clean TiN(100) surface, iodoethane adsorbed, cell footprint 1.16 nm² by transition-state theory on optB88-vdW//r2SCAN+rVV10 (remark: not checked against measurements) → Arrhenius activation energy for molecular desorption (250 °C) 0.61 eV, log10 of the rate coefficient for molecular desorption in s⁻¹ at 150 °C 8.9, log10 of the rate coefficient for molecular desorption in s⁻¹ at 250 °C 10.3, log10 of the rate coefficient for molecular desorption in s⁻¹ at 350 °C 11.2, log10 of the rate coefficient for molecular desorption in s⁻¹ at 450 °C 11.9